DFT results

| Crystal | System | Functional | Remark | ΔQ relative to Ta self-diffusion (ΔEm − Eb, vacancy mechanism, Eb > 0 for attraction) [eV] |
|---|---|---|---|---|
| Ti substituted at the Ta position in non-crystalline Ir₄₅Ta₅₅ | mean over sites | RPBE on r²SCAN geometries | the same calculation in r2SCAN missed its lab check; a learned potential made the glass; only 2 sites gave a value; sites were chosen for an easy hop of the host's atom | -0.19 |